Compound  Symmetry  System  Functional  Remark  Result
*Al(CH₃)₂F → *Al(CH₃)₂ + *F over Mo(111)  -  -  rev-vdW-DF2  -  Al-F distance in the transition state (breaking bond) 3.86 Å; magnitude of the transition state's imaginary frequency (rigid slab) 94 cm-1; net Bader charge on the adsorbate in the transition state -0.53 e; zero-point correction to the forward barrier -0.02 eV
HBr adsorption complex on clean Ru(0001)  -  molecularly adsorbed at 0.99 per nm²  rev-vdW-DF2  at best metastable, as a reacted form is lower in r2SCAN+rVV10  shortest bond from adsorbate Br to surface Ru 2.63 Å
Al1 Au1  P2₁/m  substitutional O (O_Au) in the off-centre configuration, the 2e Au site whose nearest neighbor is Al at 2.59 Å, cell with β = 92°  r²SCAN + defect scattering theory  not checked against measurements  residual resistivity in the dilute limit (averaged over directions) 19.3 μΩ cm per at.%; residual resistivity in the dilute limit (along a) 26.5 μΩ cm per at.%; residual resistivity in the dilute limit (along b) 18.4 μΩ cm per at.%; residual resistivity in the dilute limit (along c) 12.9 μΩ cm per at.%
pristine W(110)  -  reaction Ru(tmm)(CO)3 → C7H5O3Ru* + H* (by C-H scission; Ru(tmm)(CO)3 = tricarbonyl(trimethylenemethane)ruthenium) at a full inhibitor layer of 3-hexyne (bound by hexyne → C6H9* + ½ H2; 3.4 per nm²), surface cell area 1.48 nm², p = 10 Pa  transition-state theory on rev-vdW-DF2//r²SCAN+rVV10  not checked against measurements; assumes that the H is carried off; the top may be a constrained point on the way into the layer; with estimated vibrations  log10 of the net rate per site in s⁻¹, ignoring competing reactions (150 °C) -34.3; log10 of the net rate per site in s⁻¹, ignoring competing reactions (250 °C) -28.4; log10 of the net rate per site in s⁻¹, ignoring competing reactions (350 °C) -24.3
amorphous InGaZnO4  -  O atom (bonded to 2 In and 1 Ga; to 3 In and 1 Ga without the defect; 2.49 Å from the defect) at an O vacancy (charge 0; the missing O was bonded to 3 In and 1 Ga; nearest metals In at 1.7 Å, In at 2.2 Å, Ga at 2.2 Å, In at 2.3 Å and Ga at 3.5 Å)  DFT (r2SCAN)  not checked against measurements; a learned potential made the glass; it may ionize in a larger cell; with the core hole its sign may differ  initial-state O 1s binding-energy shift (relative to its element's mean in the defect-free film) -0.37 eV; initial-state O 1s binding-energy shift (relative to the same atom without the defect) 0.19 eV
ditantalum silicide (Ta₂Si)  I4/mcm  ideal stoichiometry  PBEsol + transition-state theory with r²SCAN vibrations  the same calculation in r2SCAN missed its lab check on diffusion in compounds; a lower path may exist  Arrhenius activation energy at 300 °C of the net-transport (not tracer) diffusivity of Ta (in the basal plane) 5.79 eV; log10 of the net-transport (not tracer) diffusivity of Ta in cm²/s at 100 °C (in the basal plane) -79.3; log10 of the net-transport (not tracer) diffusivity of Ta in cm²/s at 300 °C (in the basal plane) -52.0; log10 of the net-transport (not tracer) diffusivity of Ta in cm²/s at 400 °C (in the basal plane) -44.5
clean alpha-Al₂O₃ (0001)  -  ordered monolayer of the phosphonic acid C6H6F9O3P (R-PO(OH)2 → RPO3H* + H*, R = 1H,1H,2H,2H-perfluorohexyl, H* on a surface anion), 2.56 × 10¹⁴ molecules/cm², 1 per cell  r²SCAN+rVV10 on rev-vdW-DF2 geometries  this kind of calculation missed its lab check; such changes were mostly too negative; protons moved, so the layer isn't quite the equation's product; includes a rearrangement of the surface  change in work function on coating (the step in the vacuum level, with no band bending) 0.56 eV
rutile TiO2 with 4 interstitial H and 1 Ti vacancy in 16 formula units  -  most stable ordering identified (Cm), optimized at zero stress, undistorted rutile axes labeled so that a ≤ b  DFT (PBEsol)  not checked against measurements  lattice constant a 4.618 Å; lattice constant b 4.618 Å; lattice constant c 2.935 Å; volume per formula unit 31.29 Å³; largest deviation of a cell angle from 90° 0.6 degrees
α-cristobalite SiO₂(101) with a single-silanol density of 4.9 nm⁻²  -  band of the symmetric C-H stretch of CH3 bonded to N (2 modes per cell) at the reacting site after the step O-H* + SiMe2(NMe2)2 → O-SiMe2(NMe2)* + HNMe2, computational cell 1.6 nm² in area  r²SCAN+rVV10  such values missed their lab check in r2SCAN+rVV10; the product may have lower forms  harmonic wavenumber of the band's lowest mode 2969 cm-1; harmonic wavenumber of the band's highest mode 2976 cm-1
MoO(OH) on a tetragonal MoSi₂(110) surface terminated by both Mo and Si atoms  -  -  rev-vdW-DF2  -  net Bader charge on the adsorbate -0.77 e; work function change on adsorption (one adsorbate per 1.25 nm²) -0.28 eV; highest harmonic wavenumber of the adsorbate 3716 cm-1
monolayer SnSe2 on a polar monolayer of CuInP2Se6  -  √3×√3 on 1×1 cells, rotated by 30°, the polar layer strained to fit, the polar layer's dipole towards SnSe2, which lies on its side with the Cu  rev-vdW-DF2  not checked against measurements  valence band maximum relative to the vacuum above -5.989 eV; conduction band minimum relative to the vacuum above -5.395 eV
neutral B atom interacting with a neutral Ca atom in vacuum  -  lowest electronic state found, relative to the separated-atom limit  scalar-relativistic Hartree-Fock  not checked against measurements  interaction energy (1.4 Å apart) 8.326 eV; interaction energy (1.5 Å apart) 6.164 eV; interaction energy (1.6 Å apart) 4.394 eV; interaction energy (1.8 Å apart) 1.904 eV; interaction energy (2 Å apart) 0.440 eV; interaction energy (2.2 Å apart) -0.258 eV
(314̄0)-plane 180° domain wall of wz-ZnS  -  IDB* with kinks 3.5 u.c. apart, migration step = shift of the existing kinks, -4% biaxial strain ⊥ c  DFT (r2SCAN)  not checked against measurements  wall energy 233 mJ/m²; barrier for the whole wall to move one step 86.8 mJ/m²; change in polarization across the wall 142.8 μC/cm²
Al3 Zr4  P6/mmm  v_Zr center, Wyckoff site with 2 equivalent positions per conventional cell, point symmetry 6mm  RPBE + dilute-defect thermodynamics with r²SCAN vibrations  the same calculation in r2SCAN missed its lab check on diffusion in compounds  log10 of the equilibrium concentration per lattice site at 400 °C (stoichiometric crystal) -14.5; log10 of the equilibrium concentration per lattice site at 400 °C (0.2 at.% excess Al) -11.5; log10 of the equilibrium concentration per lattice site at 400 °C (0.2 at.% excess Zr) -17.5
MoOCl₄ on the TiN(111) surface with a full monolayer of O substituting for the next N layer  -  molecularly adsorbed at 1.08 per nm²  r²SCAN+rVV10  not checked against measurements; an idealized termination; a bond of the surface opens  adsorption energy (negative if bound) -1.95 eV
a-In-Ga-O with an In:Ga atomic ratio of 3:1  -  -  DD-PBE0  a learned potential made the glass; larger cells give narrower gaps  calculated gap with tail states 3.01 eV
gas-phase dissociative ionization e⁻ + InCl2(OtBu) → InCl(OtBu) + Cl⁺ + 2 e⁻  -  -  r²SCAN-D4//ωB97X-D3(BJ)  not checked against measurements  thermochemical threshold energy at 0 K 16.66 eV
clean monoclinic HfO₂(1̄11) slab  -  F atom (in C5HF6O2; bonded to C; F-C 1.34 Å; one of 3 alike) of reacted hexafluoroacetylacetone (enol) (split into C5HF6O2 (on Hf) and H (on O)), coverage 0.76 × 10¹⁴ cm⁻²  r²SCAN ΔSCF on r²SCAN+rVV10 geometries  its lab check passed, but had no case like this; other products may be lower  core-level F 1s binding energy (from the vacuum level of the adsorbate-free surface, calibrated to one measured line) 693.50 eV
gaseous Al(allyl)Me2  -  name: (allyl)dimethylaluminium  binary-encounter-Bethe (BEB) theory on Hartree-Fock orbitals with an ωB97M-V threshold  not checked against measurements  electron-impact ionization rate coefficient (Maxwellian electrons, kT = 2 eV) 5.2e-16 m³/s; electron-impact ionization rate coefficient (Maxwellian electrons, kT = 3 eV) 3.8e-15 m³/s; electron-impact ionization rate coefficient (Maxwellian electrons, kT = 5 eV) 2.3e-14 m³/s; electron-impact ionization rate coefficient (Maxwellian electrons, kT = 10 eV) 1.2e-13 m³/s
neutral Se atom interacting with a neutral Bi atom in vacuum  -  lowest electronic state found, relative to the separated-atom limit  scalar-relativistic MP2  not checked against measurements; lacks spin-orbit coupling, which matters here  interaction energy (1.8 Å apart) 5.522 eV; interaction energy (2 Å apart) -0.068 eV; interaction energy (2.2 Å apart) -2.035 eV
Al4Ca  I4/mmm  randomly placed Al vacancies, 6.0 per 100 lattice sites, or 8% of the Al sites  DFT (PBEsol)  the lattice partly rebuilt itself on relaxing; a cell changed shape, which a film might not allow  density 2.38 g/cm³; volume change from the perfect crystal with as many sites (uncertain by 0.5 points or more) -5.9 %
H2 adsorbed on a free monolayer of MoS2, with one top S in 16 missing  -  coverage 0.72 per nm², intact  r²SCAN+rVV10  not checked against measurements; at best metastable, as a reacted form is lower in r2SCAN+rVV10  adsorption energy (negative if bound) -0.03 eV
polar orthorhombic (Pca21) ZrO2 with Ga on 6.25% of the cation sites and compensating vacancies on 1.56% of the O sites  -  (001) film at -1% biaxial strain, one quasi-random Zr30Ga2O63 cell, single domain, axis 1 the long one and 3 along the polarization as counted from fluorite  DFT-LDA  not checked against measurements  elastic constant C44 70 GPa; elastic constant C55 69 GPa; elastic constant C66 113 GPa
Al(C₂H₅)₃F(ads) + TiF₃(ads) → Al(C₂H₅)₂F(ads) + Ti(C₂H₅)F₃(ads) on Al-terminated γ-TiAl(110)  -  -  optB88-vdW//rev-vdW-DF2  this method puts whole depositions too far uphill  reaction energy (each species adsorbed separately) -0.82 eV
gaseous CpH⁺  -  doublet, cation of: cyclopentadiene  ωB97X-D3(BJ)  -  shortest C-H bond length 1.083 Å; longest C-H bond length 1.098 Å; shortest C-C bond length 1.394 Å; longest C-C bond length 1.489 Å
lone indium atom on a free-standing one-layer h-BN membrane with a 21.8° pentagon/heptagon tilt grain boundary of the N-N bonded type  -  at the energy maximum along the penetration reaction coordinate  r²SCAN+rVV10  -  deformation energy of the sheet 9.75 eV
an adlayer of atomic N on Al-terminated Al3Ta(110)  -  1.4 nm² cell  RPBE//rev-vdW-DF2  not checked against measurements; the surface itself rearranges; at best metastable in rev-vdW-DF2; lies above a mixture of thinner and denser layers in rev-vdW-DF2; may be far too high, as forms that rebuild the surface were set aside  mean formation energy per adsorbate (8.6 per nm², against N2(g)) -0.39 eV; mean formation energy per adsorbate (10.8 per nm², against N2(g)) -0.31 eV
diamond cubic silicon  Fd3̄m  Sn_Si–Zn_Si complex, charge -1, spin 1/2, about C3v symmetry, nucleus: Sn with 3 Si at 2.53 to 2.54 Å and 1 Zn at 2.66 Å, part of the defect and with the most spin  hybrid DFT (HSE06)  -  net spin on the atom (in its Voronoi cell) 0.306 electrons; net s spin on the atom (in its PAW sphere) 0.037 electrons; net p spin on the atom (in its PAW sphere) 0.187 electrons; net d spin on the atom (in its PAW sphere) 0.001 electrons
splitting of chemisorbed MoO₂Cl₂ into adsorbed MoOCl₂ and an oxygen adatom on Si-terminated Mo₃Si(110)  -  -  harmonic transition-state theory on optB88-vdW//rev-vdW-DF2  the same calculation in rev-vdW-DF2 missed its lab check on barriers; it probably has a faster way to split  log10 of the forward rate constant in s⁻¹ (200 °C) 6.1; log10 of the forward rate constant in s⁻¹ (300 °C) 7.4; log10 of the forward rate constant in s⁻¹ (400 °C) 8.3; log10 of the backward rate constant in s⁻¹ (300 °C, per site at unit coverages) 7.1; log10 of the reaction probability per collision from the gas (300 °C) 0.0
Zr-doped anatase TiO₂ (3 Zr replacing Ti per 8 f.u.)  -  stress-free P2 structure, one SQS configuration, indexed on the ideal anatase cell with a ≤ b  PBEsol on r²SCAN+rVV10 geometries  not checked against measurements  mean Born effective charge of Zr along a 6.01 e; mean Born effective charge of Zr along b 6.01 e; mean Born effective charge of Zr along c 5.47 e; mean Born effective charge of Ti along a 6.17 e; mean Born effective charge of Ti along b 6.17 e; mean Born effective charge of Ti along c 5.33 e
Hf₀.₅Zr₀.₅O₂ (polar orthorhombic, Pca2_1) co-doped with Gd on 3.12% and Ga on 3.12% of cation sites, with charge-compensating vacancies on 1.56% of the O sublattice  -  zero stress, one Hf₁₅Zr₁₅GdGaO₆₃ SQS supercell, coherent switching, oxygen moving across the cation planes, Pbcm pathway  DFT (r2SCAN)  not checked against measurements  switching barrier 146.7 meV per formula unit; energy of the reversed state relative to the start, with the dopants left in place 6.5 meV per formula unit; spontaneous polarization (half the charge switched along c) 69.2 μC/cm²
4H-SiC (P63mc) with P on 6.25% of the Si sites (3.0×10²¹ cm⁻³)  -  periodic array of neutral dopants, site beside 4 C (quasi-cubic), at the undoped r2SCAN lattice, site symmetry 3m, no spin-orbit coupling  TASK on r²SCAN geometries  the same calculation in HSE06 missed its lab check; another form is close in energy, and other methods may prefer it  calculated change in the band gap (undoped host with as many electrons in jellium) -0.077 eV; optical effective mass (undoped host with as many electrons in jellium) 0.489 m_e; unscreened plasma energy (undoped host with as many electrons in jellium) 2.92 eV